Ta2MoWN2 in P4mm, 1 + 1 superlattice
functional: RPA@r2SCAN
enthalpy of formation: -0.81 eV per atom

Al2MoCrV2Nb2 in Pmn2_1, 2 + 2 superlattice
functional: r²SCAN
density: 6.799 g/cm^3
average nearest-neighbor distance: 2.491 Å
lattice parameter a: 4.950 Å
lattice constant b: 6.790 Å
c lattice constant: 7.116 Å
mean Mo–neighbor distance (14 nearest neighbors): 2.882 Å

bcc silver
functional: GGA-PBEsol
average DOS within approximately ±0.4 eV of the Fermi level: 0.275 states/eV per atom
elastic stiffness constant C11: 107.9 GPa
elastic stiffness constant C12: 118.9 GPa
elastic stiffness constant C44: 67.57 GPa

HgMg2As2 in P3m1
functional: EV93
strong-absorption edge at α = 10 × 10⁴ cm⁻¹: 1.300 eV
reflectance R at λ = 589 nm: 45.26 %
RI at 589 nm: 4.401
optical extinction coefficient at a wavelength of 589 nm: 1.729
RI at 193 nm: 0.898
optical extinction coefficient at a wavelength of 193 nm: 2.244

L12 Ni3Pt
functional: HSE
magnetic moment: 0.71 μB per atom
observed: saturation moment per atom 0.38 μB (Cu3Au type (L1_2), ordered, annealed, ordered; extrapolated to 0 K)

SrCaPd2Ga in C2, 1 + 1 superlattice
functional: GGA-PBEsol
enthalpy of formation: -0.70 eV per atom

Co3PtZr2Ge4 in P-4m2
functional: SCAN
average DOS within approximately ±0.4 eV of the Fermi level: 0.474 states/eV per atom

MoP (molybdenum phosphide) in P6_3/mmc
functional: PBEsol+DMFT
largest screened d-shell local moment in the paramagnetic phase: 0.050 Bohr magnetons
largest instantaneous d-electron local moment: 1.722 Bohr magnetons
mass enhancement m*/m: 1.105